Simulation summary

r2SCAN run on FePTe3 (C2/m), sheet, 1 layer (remark: doubtful: it includes the strain energy of another functional's geometry) finished: ΔEf = 0.09 eV atom⁻¹
MACE-MPA-0 (machine-learned potential) run on ScBN2 (Pmc21, #26) finished: ΔEf = -1.06 eV atom⁻¹
PBEsol run on TiPdSi2 (Pmc21) finished: ΔEf = -0.56 eV atom⁻¹
PBE run on HfZrGe2O8 (I-4m2) finished: ΔEf = -2.57 eV atom⁻¹
SCAN run on rhombohedral perovskite lanthanum aluminate (remark: doubtful: it includes the strain energy of another functional's geometry) finished: ΔEf = -3.74 eV atom⁻¹; vs experiment: formation enthalpy = -1801.6 kJ/mol, or -3.7345 eV/atom (perovskite, 298 K)
r2SCAN run on In2AlAs2Sb (P3m1, #156) finished: ΔEf = -0.33 eV atom⁻¹
r2SCAN run on Sr2CaHg3 (P-3m1, #164) (remark: doubtful: it includes the strain energy of another functional's geometry) finished: ΔEf = -0.58 eV atom⁻¹
PBE run on Hf2TaC3 (Immm, #71) finished: ΔEf = -0.93 eV atom⁻¹
PBEsol run on indium nitride (InN) finished: ΔEf = -0.04 eV atom⁻¹; vs experiment: formation enthalpy = -4.6 kcal/mol (wurtzite, 298 K)
MACE-MPA-0+D3(BJ) (machine-learned potential) run on LiBeAs (P4/nmm, #129) finished: ΔEf = -0.50 eV atom⁻¹
LDA run on LuScTa2O8 (Cm, #8) (remark: doubtful: it includes the strain energy of another functional's geometry) finished: ΔEf = -3.50 eV atom⁻¹
PBEsol run on CdZnSeTe (P3m1, #156) finished: ΔEf = -0.49 eV atom⁻¹